{"formula": "defect-free Si-O bonding site near the interface of an a-SiO2 film on a-InGaZnO4 (model 2)", "case": "2.1 Å into the amorphous SiO2 from interface 1, total charge 0, reaction: Si-O + H2 → Si-H + H-O", "xc": "hybrid DFT (HSE06)", "remark": "one path at one site in one model; may include a change elsewhere in the stack; the reactants have a lower arrangement; not checked against measurements", "forward barrier height [eV]": 2.45, "energy difference between final and initial states, E_f − Ei [eV]": 1.52}
{"formula": "reaction Rh(CH2CHCH2)(CO)2(g) + 5/2 HCHO(g) → Rh(s) + CH3CHCH2(g) + 9/2 CO(g) + 2 H2(g)", "xc": "ωB97M(2) with measured sublimation enthalpies", "remark": "the same calculation in ωB97M-V missed its lab check", "enthalpy of reaction at 298 K [eV]": 0.17}
{"formula": "Ne + La system (two neutral atoms in free space)", "case": "lowest-energy state found, separate α and β spatial orbitals", "xc": "scalar-relativistic r²SCAN", "net unpaired electron count at an internuclear distance of 0.5 Å": 3, "net unpaired electron count at an internuclear distance of 0.6 Å": 3, "net unpaired electron count at an internuclear distance of 0.7 Å": 1, "net unpaired electron count at an internuclear distance of 1.8 Å": 1, "net unpaired electron count at an internuclear distance of 2.8 Å": 3, "net unpaired electron count at an internuclear distance of 3 Å": 3}
{"formula": "tetragonal germania", "case": "Ru at the Ge position (RuGe), charge-state-specific ground-state geometry", "xc": "hybrid DFT (HSE06)", "remark": "the supercell may bias an open shell's anisotropy; not checked against measurements", "P_min (q = 0), lowest principal value of the elastic dipole tensor Pij (P > 0 for expansion) [eV]": 3.3, "intermediate eigenvalue of the elastic dipole tensor in charge state 0 (positive for lattice expansion) [eV]": 6.3, "elastic dipole tensor, max. principal value (q = 0, > 0 for expansion) [eV]": 11.7}